First-principles data

LAK ΔSCF on r2SCAN geometries gives an In atom (neighbours O at 2.04, 2.11 and 2.12 Å; H at 1.71 Å; nearest metal In at 3.23 Å; 1.71 Å from the defect) at an O vacancy holding one H (charge -1; as H on metal; the missing O was bonded to 3 In and 1 Zn; nearest metals Zn at 1.6 Å, In at 1.9 Å, In at 2.4 Å, In at 2.4 Å and Ga at 3.5 Å) in InGaZnO4 in the amorphous phase (remark: not checked against measurements; a learned potential made the glass; metals trap two of the electrons, and in HSE06 such forms are almost never as stable as charge +1; without the cell's charged background, about 0.2 eV higher per unit of positive charge) an In 3d chemical shift in binding energy, referenced to the average of all In sites in the defect-free film of 0.11 eV.